formula & space group & theory & remark & formation energy from the elements [eV per atom] \\
\hline
trigonal Li$_2$ZrF$_6$ & - & DFT-LDA & doubtful: it includes the strain energy of another functional's geometry & -3.7 \\
IrNiCu$_4$ & P4/mmm & r²SCAN & - & 0.1 \\
Zr$_2$TiS$_3$H$_3$Br$_3$ & Cm & r²SCAN+D3(BJ)-ATM & - & -1.4 \\
Ta$_2$WAl$_9$ & Fmmm & DFT-LDA & doubtful: it includes the strain energy of another functional's geometry & -0.3 \\
K$_3$H$_2$F & P-3m1 & DFT-LDA & - & -1.3 \\
CaSnF$_6$ & Fm-3m & r²SCAN & - & -3.3 \\
ScGaTe3 & Cmc21 & optB88-vdW & doubtful: it includes the strain energy of another functional's geometry & -0.8 \\
Al2ZnSnN4 & Pm & MACE-MPA-0+D3(BJ) (machine-learned potential) & - & -0.8 \\
Ge$_2$As$_2$Te$_5$ & P-3m1 & r²SCAN+rVV10 & - & 0.0 \\
Pb$_3$Zr$_2$TiO$_9$ & P3m1 & DFT-LDA & doubtful: it includes the strain energy of another functional's geometry & -2.8 \\
ZrAlC$_2$ & P4/mmm & r²SCAN & - & -0.1 \\
Cu2ZrP2 & P-3m1 & HSE & - & -0.8 \\
intermetallic RbK2Bi & Fm-3m & PET-OMAD-S (machine-learned potential) & - & -0.4 \\
Ni$_6$In$_2$N & Fm-3m & r²SCAN & - & -0.1 \\
Sr2Rh3Zn & R-3m & GGA-PBEsol & - & -0.3 \\
ordered Bi2S0.5Se0.5Te2 & Pm & LAK & doubtful: it includes the strain energy of another functional's geometry & -0.2 \\
Ba2MnH7 (barium manganese hydride) & Cm & HSE & - & -0.3 \\
MgBeZn$_2$O$_4$ & P3m1 & MS1 & - & -2.0 \\
CsAgF$_2$ & R-3m & GGA-PBEsol & - & -1.8 \\
Ga$_3$AlNAs$_3$ & Amm2 & r²SCAN & - & -0.3 \\
Hf$_2$Pd$_3$Ag & P4mm & r²SCAN & - & -0.7 \\
KGaSi & P-6m2 & RPA@r²SCAN & - & -0.1 \\
Pd$_3$CuAu$_2$In$_6$ & R-3 & SevenNet-l3i5 (machine-learned potential) & - & -0.3 \\
In$_2$Ga$_3$P$_3$Te$_2$Se & Pmm2 & GGA-PBEsol & - & -0.3 \\
NbNiSn & F-43m & r²SCAN+rVV10 & - & -0.2 \\
HfTi$_2$O & Cmmm & HSE & - & -1.5 \\
HfAuZn2 & Fm-3m & RPA@r²SCAN & - & -0.2 \\
NbPSe & Immm & SevenNet-0 (machine-learned potential) & - & -0.8 \\
LaAg$_2$Ga$_2$ & I4/mmm & HSE & doubtful: it includes the strain energy of another functional's geometry & -0.5 \\
PtAu$_3$ & P-6m2 & r²SCAN & - & 0.0 \\
TaCu2 & Fmmm & TM & doubtful: the cell isn't fully relaxed & 0.1 \\
Mg2Cd3S4Te & R3m & DFT-LDA & doubtful: it includes the strain energy of another functional's geometry & -0.8 \\